Calculated properties

## LuYN2 (space group R-3m)
HSE06 results
calculated VBM–CBM gap: 1.0 eV

## La4NiGa (space group C2/c)
r²SCAN results
average atomic basin volume of lanthanum from Bader analysis: 29.9 Å³
average atomic basin volume of nickel from Bader analysis: 22.6 Å³
average atomic basin volume of gallium from Bader analysis: 34.0 Å³